a BaTiO3(001) thin-film capacitor (polar tetragonal P4mm phase) with Co-terminated CoAl(001) electrodes at zero bias (short circuit) (16 cation planes thick, ending in TiO2 below and BaO above, CsCl-type CoAl strained to fit the film, abrupt single-domain model) was studied in LDA on r2SCAN+rVV10 geometries (remark: not checked against measurements; carriers spilled into the film in r2SCAN+rVV10, so barriers and fields reflect a pinned band edge, not the interface; sensitive to spin), where its interface-averaged electron Schottky barrier in the up-polarized state minus that in the down-polarized state equals 0.00 eV.
Within LDA, polar orthorhombic (Pca21) ZrO2 with Al on 6.25% of the cation sites and compensating vacancies on 1.56% of the O sites ((111) film at +2% biaxial strain, one quasi-random Zr30Al2O63 cell, uniform polarization reversal with oxygen crossing the cation planes, through Pbcm) (remark: not checked against measurements; the polar phase is strongly distorted) is found to have a ferroelectric switching barrier of 152.9 meV per formula unit, a ΔE(reversed − initial), same dopant site occupancy of 13.4 meV per formula unit and a ½ΔP on switching, c-axis component of 80.1 μC cm⁻².
an adlayer of atomic H on Si-terminated tetragonal WSi2(112) (1.24 nm² cell) was studied in RPBE//rev-vdW-DF2 (remark: not checked against measurements; lies above a mixture of thinner and denser layers in rev-vdW-DF2), where its integral formation energy per adsorbate at 14.5 nm⁻², referred to gaseous H2 equals -0.10 eV.
the first intermediate in the aqueous cleavage of the Si-Si bond of Si(SiH3)(OH)F-SiH3 (a cluster model of silicon) by HF2⁻ (3 further explicit waters, etchant at 1 mol/L, associative path; at this point: adduct) was studied in B3LYP-D4/C-PCM, where its Si-Si bond distance (bond to the leaving group) equals 2.356 angstrom.
Within LAK on r2SCAN geometries, an O atom (bonded to 4 In; 3.91 Å from the defect) at interstitial H (charge +1; as a hydroxyl; nearest metals In at 2.6 Å, In at 2.6 Å, In at 2.9 Å, In at 3.0 Å and In at 3.2 Å) in amorphous In2O3 (remark: such values missed their lab check; a learned potential made the glass; the sign means little, as η is near 1) is found to have a C_Q (e²qQ/h) of ¹⁷O of -1.37 MHz.
Within rev-vdW-DF2, CH-covered Rh(211) (slab area 1.07 × 10⁻¹⁴ cm² per cell) is found to have a work function for an areal density of 13.1 adsorbates per nm² of 3.87 eV, an average QTAIM (Bader) charge per adsorbate at 13.1 nm⁻² of -0.30 e, a work function for an areal density of 15.0 adsorbates per nm² of 3.68 eV, an average QTAIM (Bader) charge per adsorbate at 15.0 nm⁻² of -0.27 e, a work function for an areal density of 15.9 adsorbates per nm² of 3.51 eV and an average QTAIM (Bader) charge per adsorbate at 15.9 nm⁻² of -0.26 e.
Within r2SCAN+rVV10, polar orthorhombic (Pca21) ZrO2 with Sn on 3.12% of the cation sites (stress-free, one quasi-random Zr31SnO64 cell, uniform polarization reversal with oxygen crossing the cation planes, through Pbcm) is found to have an average volume per cation in the transition-state structure of 33.01 Å^3 and a calculated bandgap (at the transition state) of 4.38 eV.
An O atom (neighbours Zn at 1.89 Å (which has 3 O), Zn at 1.98 Å (4 O), In at 2.11 Å (6 O); 3.25 Å from the defect) at an O vacancy (charge +1; the missing O was bonded to 1 In and 3 Zn; nearest metals In at 1.7 Å, Zn at 2.2 Å, Zn at 2.4 Å, Zn at 2.9 Å and Zn at 3.3 Å) in In-Zn-O in the amorphous phase (In:Zn at. ratio 1:1) was studied in r²SCAN (remark: a learned potential made the glass; it may ionize in a larger cell; this form is never the stable one in HSE06), where its spin-up minus spin-down s-electron count in the atomic PAW sphere equals 0.004 electrons and its p-projected spin density integrated over the atomic PAW sphere equals 0.054 electrons.
the third intermediate in the aqueous cleavage of the Si-O bond of SiF3-OSiH3 (a cluster model of SiO2) by HCl (3 further explicit waters, etchant at 1 mol/L, its parts already together, associative path; at this point: adduct) was studied in B3LYP-D4/C-PCM, where its Si–O distance to the leaving group equals 1.880 angstrom, its new Si–Cl bond length equals 2.214 angstrom and its angle θ between the newly formed bond and the bond to the leaving group (LG) equals 90 deg.
Within transition-state theory on rev-vdW-DF2//r2SCAN+rVV10, dicarbonyl(cyclopentadienyl)(ethyl)ruthenium adsorbed on a full inhibitor layer of acetylacetone (enol) (bound by Hacac + NH2* → C5H7O2* + NH3; 3.4 per nm²) on amorphous Si3N4 with surface densities of 4.3 NH2 and 4.3 NH per nm² (A = 1.16 nm², P = 10 Pa) (remark: not checked against measurements; one patch of a glass that a learned potential made; the slab has a lower form; with estimated vibrations) is found to have a lg θ_eq for molecular adsorption at 250 °C, with no reactions considered of -9.2.
Within HSE06 ΔSCF on r2SCAN geometries, an In atom (with a share of the trapped electrons; neighbours O at 2.28 and 2.30 Å; nearest metal Zn at 3.41 Å; 3.56 Å from the defect) at interstitial H (charge -1; as a hydroxyl; nearest metals Ga at 2.3 Å, In at 2.6 Å, Zn at 3.0 Å, Ga at 3.1 Å and In at 3.1 Å) in amorphous InGaZnO4 of low density (4.75 g/cm³) (remark: not checked against measurements; a learned potential made the glass; metals trap two of the electrons, and in HSE06 such forms are almost never as stable as charge +1; without the cell's charged background, about 0.2 eV higher per unit of positive charge) is found to have an In 3d BE shift vs. mean In BE of the defect-free film of -0.24 eV.
A surface Si atom (bonded to 3 Si, and to N of the adsorbate; 0.3 Å below the adsorbate-free surface's top heavy atom; one of 2 alike) beside reacted N2H4 (split into 2 × NH2 (on Si)) on bare Si(100) in the p(2×2) buckled-dimer reconstruction (0.85 nm⁻² coverage) was studied in r2SCAN on r2SCAN+rVV10 geometries (remark: other products may be lower), where its initial-state Bader charge of Si (no core hole) equals 0.95 e, its Bader charge on Si in the core-hole state, including the charge of the hole equals -0.31 e and its spread of initial-state Si 2p3/2 binding-energy shifts over like sites (maximum minus minimum) equals 0.18 eV.